Sc3O (space group P6322), neutral N interstitial, 24-atom cell, O-rich by mBEEF (remark: doubtful: it includes the strain energy of another functional's geometry) → defect formation energy -3.5 eV
La₇Bi₃N₂ (space group I4/mmm, no. 139), V_Bi⁰ (12-fold site), 24-atom cell, from the pure elements by PBEsol → defect formation energy 4.0 eV
SrAg₂InGa (space group Imm2, no. 44), Gaᵢ⁰, 25-atom cell, from the pure elements by WC (remark: doubtful: it includes the strain energy of another functional's geometry) → defect formation energy 0.6 eV
Zr10In3Bi3 (space group P-62m), neutral Zr vacancy (8-fold site), 32-atom cell, from the pure elements by r2SCAN+SOC (remark: doubtful: it includes the strain energy of another functional's geometry) → defect formation energy 1.6 eV
NbWCrMn (space group F-43m), neutral W vacancy, 32-atom cell, from the pure elements by PBEsol → defect formation energy 3.9 eV
Ti2MoAlC2 (space group P63mc), neutral Al-on-Ti antisite (3-fold site), 48-atom cell, from the pure elements by PBEsol → defect formation energy 1.9 eV
Hg3SeTe2 (space group P3m1), neutral O interstitial, 36-atom cell, from the pure elements by HSE06 (remark: doubtful: it includes the strain energy of another functional's geometry) → defect formation energy 0.2 eV
La₂Rh₃AuGa₄ (space group P-4m2, no. 115), Hᵢ⁰, 30-atom cell, from the pure elements by PBEsol → defect formation energy -0.2 eV
SnSSe (space group P6₃mc, no. 186), Seᵢ⁰, 24-atom cell, from the pure elements by r2SCAN+rVV10 (remark: doubtful: it includes the strain energy of another functional's geometry) → defect formation energy 2.0 eV
Si4CGe3 (space group Pmm2), neutral Si-on-Ge antisite (site 2 of 2), 32-atom cell, from the pure elements by r2SCAN → defect formation energy 0.0 eV
Pb₆Se₅Te (space group C2/m, no. 12), Se_Pb⁰ (site 1 of 2), 36-atom cell, from the pure elements by HSE06 (remark: doubtful: it includes the strain energy of another functional's geometry) → defect formation energy 2.7 eV
Sc₄Ru₃In (space group P4/mmm, no. 123), V_In⁰, 32-atom cell, from the pure elements by r2SCAN+rVV10 → defect formation energy 1.6 eV